Formula; Symmetry; System; Theory; Remark; Result
trigonal Ga6P5As; P3m1; -; PBEsol; -; "lattice constant a 3.869 Å; lattice constant c 18.96 Å"
monoclinic ordered Zr0.2Ti0.8N; C2/m; -; r2SCAN; -; "lattice constant a 10.13 Å; lattice constant b 3.054 Å; lattice constant c 7.487 Å"
Cs2AgSbI6; P4/mmm; -; PBEsol; -; "lattice constant a 5.895 Å; lattice constant c 12.06 Å; density 4.979 g/cm³; mean distance to the nearest neighbour 3.148 Å; mean distance from Cs to its 12 nearest neighbours 4.217 Å"
orthorhombic ordered GaAs0.5Sb0.5; Pmc21; -; PBE; -; "lattice constant a 4.221 Å; lattice constant b 7.299 Å; lattice constant c 6.947 Å; density 5.215 g/cm³; mean distance to the nearest neighbour 2.542 Å; mean distance from As to its 4 nearest neighbours 2.516 Å"
tetragonal SnHfO4; P-4m2; -; PBEsol; -; "lattice constant a 3.558 Å; lattice constant c 5.298 Å; density 8.940 g/cm³; mean distance to the nearest neighbour 2.038 Å; mean distance from Sn to its 4 nearest neighbours 2.047 Å"
tetragonal SnHfSi2O8; I-4m2; bismuth substitutional on tin, sublattice concentration 1/4; PBE; -; "lattice constant a 6.672 Å; lattice constant c 6.079 Å; mean distance from the doped site to its 8 nearest neighbours 2.323 Å; change in volume per atom 1.967 %"
Co3Al4; C2/m; -; PBEsol; -; "lattice constant a 11.07 Å; lattice constant b 3.865 Å; lattice constant c 4.783 Å; density 4.908 g/cm³; mean distance to the nearest neighbour 2.375 Å; β of the conventional cell 109.7 °"
orthorhombic MoHfSi; Pnma; -; PBEsol; -; "lattice constant a 6.904 Å; lattice constant b 3.455 Å; lattice constant c 8.133 Å"
rhombohedral Bi2Al2Te3; R-3m; -; PBEsol; -; "lattice constant a 4.081 Å; lattice constant c 41.50 Å"
Ni2B; I4/mcm; O substituting for B, 1 in 8; PBEsol; -; "lattice constant a 4.923 Å; lattice constant c 4.270 Å; mean distance from the doped site to its 10 nearest neighbours 2.199 Å; change in volume per atom 1.580 %"
triclinic Sb2STe2; P1; -; PBE+D3(BJ); -; "lattice constant a 4.149 Å; lattice constant b 10.09 Å; lattice constant c 10.92 Å"
ilmenite NiTiO3; R-3; In substituting for Ni, 1 in 8; PBEsol; not the ground state; "lattice constant a 5.032 Å; lattice constant c 13.71 Å; mean distance from the doped site to its 6 nearest neighbours 2.142 Å; change in volume per atom 2.365 %"
orthorhombic ordered Sn0.5Ge0.5O2; Cmmm; chromium substitutional on germanium, sublattice concentration 1/4; PBE; -; "lattice constant a 6.526 Å; lattice constant b 6.630 Å; lattice constant c 3.094 Å; mean distance from the doped site to its 6 nearest neighbours 1.946 Å; change in volume per atom -0.016 %"
L11 PtCo; R-3m; zinc substitutional on cobalt, 6.25% Zn-doped; PBEsol; -; "lattice constant a 2.673 Å; lattice constant c 12.71 Å; mean distance from the doped site to its 12 nearest neighbours 2.694 Å; change in volume per atom 0.372 %"
monoclinic CdCu2GeTe4; C2; phosphorus substitutional on tellurium (site 1 of 2), +0.75% (110) epitaxial strain, dopant fraction 1/20; PBE; -; "lattice constant a 8.600 Å; lattice constant b 12.50 Å; lattice constant c 6.161 Å; mean distance from the doped site to its 4 nearest neighbours 2.372 Å; change in volume per atom -1.161 %"
trigonal ordered W0.5Mo0.5Se0.5Te1.5; P3m1; -; rev-vdW-DF2; -; "lattice constant a 3.487 Å; lattice constant c 13.83 Å"